First-principles data

## RuO4 adsorbed on Si-precovered Ru(10-15) with 5.9 Si atoms per nm², slab area 1.35 × 10⁻¹⁴ cm² per cell
rev-vdW-DF2 results
remark: this method missed its lab check on clean surfaces
adsorption energy, with more negative values meaning stronger binding: -6.63 eV

## (CH3)3CNH2 on Ir(111) with 2.5 Me-amd nm⁻² preadsorbed, 1.61 nm² cell, Me-amd: N,N'-dimethylacetamidinate
optB88-vdW//rev-vdW-DF2 results
remark: the same calculation in rev-vdW-DF2 missed its lab check on clean surfaces
adsorption energy, with more negative values meaning stronger binding: -1.16 eV

## H2O on EtCp-precovered Rh(111) (1.9 EtCp/nm²), slab area 1.57 × 10⁻¹⁴ cm² per cell
optB88-vdW//rev-vdW-DF2 results
remark: the same calculation in rev-vdW-DF2 missed its lab check on clean surfaces
adsorption energy, with more negative values meaning stronger binding: -0.49 eV